Y3AgCu2 (P4/mmm), (110) surface, 9.8 Å film / PBEsol / surface energy σ: 1.16 J m⁻²
cadmium mercury telluride Cd$_5$HgTe$_6$ (C2), (1 0 0) face, 13.8 Å film / PBEsol / surface energy σ: 0.29 J m⁻²
Cs$_3$ClBr$_2$ (P$\bar{3}$m1), (10$\bar{1}$0) face, 17.4 Å film / vdW-DF3-opt2 (remark: doubtful: it includes the strain energy of another functional's geometry) / surface energy σ: 0.29 J m⁻²
In$_3$N$_2$P (Imm2), (1 0 0) face, 3.7 Å film / PBEsol / surface energy σ: 0.77 J m⁻²
La$_3$Co$_3$Bi intermetallic (P6$_3$/m), (0001) face, 6.3 Å film / HSE06 (remark: doubtful: it includes the strain energy of another functional's geometry) / surface energy σ: 1.40 J m⁻²
magnesium vanadium selenide MgV$_2$Se$_4$ (C2/m), (0 1 0) face, 5.1 Å film / PBEsol / surface energy σ: 0.61 J m⁻²
Y3Te2Se (I4/mmm), (110) surface, 5.9 Å film / r2SCAN / surface energy σ: 0.32 J m⁻²
MgSc$_2$Hf intermetallic (R$\bar{3}$m), (11$\bar{2}$0) face, 11.1 Å film / r²SCAN+SOC / surface energy σ: 1.39 J m⁻²
TaNbCrRu (P4mm), (110) surface, 4.4 Å film / PBEsol / surface energy σ: 2.81 J m⁻²
lithium yttrium sulfide LiYS$_2$ (I4$_1$/amd), (1 1 0) face, 9.5 Å film / r²SCAN+rVV10 / surface energy σ: 1.13 J m⁻²
Nb7Fe6 (R-3m), (10-11) surface, 8.4 Å film / MACE-MPA-0 (machine-learned potential) / surface energy σ: 2.41 J m⁻²
magnesium vanadium oxide Mg$_2$V$_3$O$_8$ (C2/m), (1 0 0) face, 9.8 Å film / HSE06 (remark: doubtful: the cell isn't fully relaxed) / surface energy σ: 0.88 J m⁻²
potassium sodium mercury arsenide K$_2$Na$_2$HgAs$_2$ (R$\bar{3}$m), (11$\bar{2}$0) face, 10.6 Å film / PET-OMAD-S (machine-learned potential) / surface energy σ: 0.26 J m⁻²
cadmium mercury sulfide CdHgS$_2$ (P$\bar{4}$m2), (1 0 0) face, 14.5 Å film / Stillinger-Weber (force field) / surface energy σ: 0.79 J m⁻²
W$_2$Mo$_3$ intermetallic (I4/mmm), (1 1 0) face, 6.7 Å film / r²SCAN+SOC / surface energy σ: 3.32 J m⁻²
Sc$_4$InAl intermetallic (P$\bar{6}$m2), (11$\bar{2}$0) face, 9.8 Å film / r2SCAN / surface energy σ: 1.27 J m⁻²
BaSr (I41/amd), (001) surface, 9.6 Å film / PBEsol / surface energy σ: 0.39 J m⁻²
CoV (P63/mmc), (10-10) surface, 8.1 Å film / MEAM (force field) / surface energy σ: 2.42 J m⁻²
FePt$_4$Pd intermetallic (P4/mmm), (1 1 0) face, 3.9 Å film / PBEsol / surface energy σ: 2.34 J m⁻²
AuAg3 (C2/m), (010) surface, 8.6 Å film / r2SCAN / surface energy σ: 1.08 J m⁻²
titanium palladium phosphide TiPdP (Pnma), (0 0 1) face, 3.6 Å film / PBEsol / surface energy σ: 2.04 J m⁻²
cuprite (cuprous oxide), (3 1 1) face, 7.6 Å film / r²SCAN+D4 (remark: doubtful: it includes the strain energy of another functional's geometry) / surface energy σ: 1.47 J m⁻²
barium tin niobium oxide BaSnNb$_2$O$_8$ (C2/m), (1 0 0) face, 9.0 Å film / HSE06 / surface energy σ: 1.68 J m⁻²
Au$_5$Ag$_2$ intermetallic (C2/c), (1 1 0) face, 9.3 Å film / PBEsol / surface energy σ: 1.16 J m⁻²